Simulation summary

formula; space group; system; theory; remark; result
amorphous InGaZnO4; -; "O atom (bonded to 1 In and 2 Ga; 3.44 Å from the defect) at an O vacancy holding one H (charge +1; as H on metal; the missing O was bonded to 3 In and 1 Zn; nearest metals Zn at 1.8 Å, In at 2.2 Å, In at 2.3 Å, In at 2.5 Å and Zn at 3.0 Å)"; LAK on r2SCAN geometries; "such values missed their lab check; a learned potential made the glass"; electric quadrupole coupling constant C_Q of the O-17 nucleus 4.24 MHz
hydroxylated monoclinic HfO2(-111), with 2.3 terminal OH and 2.3 bridging OH per nm²; -; "O atom (in C5H6HfO; bonded to H and Hf, and to Hf of the surface) of the adsorbed product of the step (O)2Hf(C5H5)(NMe2)* + H2O → (O)2Hf(C5H5)(OH)* + HNMe2 (earlier: HfCp(NMe2)3 binds at O-H and loses NMe2 as HNMe2, then the grafted group loses NMe2 as HNMe2 to another O-H), coverage 0.76 per nm²"; r2SCAN+rVV10; the product may have lower forms; "d(O–H) 0.96 Å; d(O–Hf) 2.14 Å; length of the O-Hf bond to the substrate 2.16 Å; height relative to the topmost heavy atom of the surface before adsorption 0.3 Å"
α-quartz SiO2; P3221; Bi on Si's site, in its lowest form at each charge; r2SCAN meta-GGA; "the supercell may bias an open shell's anisotropy; not checked against measurements"; "dE_f/dε for biaxial strain in the (001) plane, tension positive, q = 0 -79 meV/%; rate of change of the formation energy with uniaxial-stress tensile strain along [100], q = 0, lowest value over orientations -60 meV/%; highest slope of formation energy vs. tensile strain among defect orientations, uniaxial stress along [100], charge 0 13 meV/%"
initially bare Ru(0001), after adsorbing 7.9 O per nm²; -; removal of one surface atom as RuO3(g), 0.76 nm² cell; r2SCAN+rVV10; "not checked against measurements; an upper bound"; removal energy of the most easily removed site found, with surface species providing any ligands 9.12 eV